According to DFT-r2SCAN, NbTa2HfSi4 in No. 25 has a density of states within about 0.2 eV of the Fermi energy of 0.426 states/eV per atom.

According to LDA (VWN), a 2D sheet of SnZrS2Se2 (+1% biaxial strain in its plane) has a density of states within about 0.2 eV of the Fermi energy of 0.160 states/eV per atom.

At the DFT-PBEsol level, SnCdTe2 in R-3m shows a density of states within about 0.2 eV of the Fermi energy of 0.271 states/eV per atom and an average electron speed at the Fermi level of 6.537 10⁵ m/s.

At the DFT-PBE level, ReTiPb2O6 in No. 225 (on the lattice of Ca2TiReO6) (remark: doubtful) shows a density of states within about 0.2 eV of the Fermi energy of 0.420 states/eV per atom.